{"compound": "monoclinic Ge2 Si3 Sn1(010) surface", "space_group": "Cm", "system": "H-terminated 8.0 Å slab", "method": "hybrid DFT (HSE06)", "electron affinity χ [eV]": 3.24}
{"compound": "cubic In1 N1", "space_group": "F-43m", "system": "In-site Ni, doped with 3.7% nickel", "method": "hybrid DFT (HSE06)", "calculated largest gap near E_F [eV]": 0.591, "calculated HOMO-LUMO energy gap ΔE_HL [eV]": 0.591, "total spin magnetic moment of the cell [Bohr magnetons]": 3, "largest atomic spin magnetic moment [Bohr magnetons]": 1.918, "measured": "undoped In1 N1 (zincblende, F-43m): band gap 0.61 eV (direct)"}
{"compound": "cubic Hf1 K2 Nb1 O6", "space_group": "Fm-3m", "method": "r2SCAN+SOC", "average DOS within approximately ±0.4 eV of the Fermi level [states/eV per atom]": 0.483}
{"compound": "orthorhombic Ir5 Pt1(100) surface", "space_group": "Cmmm", "system": "5.8 Å slab", "method": "DFT (r2SCAN)", "work function [eV]": 5.52}